Calculated properties

| formula | symmetry | case | functional | volume [Å³/atom] |
|---|---|---|---|---|
| monoclinic WZrGe2Si2 | C2/m | at 2.5 GPa | PBEsol | 15.3 |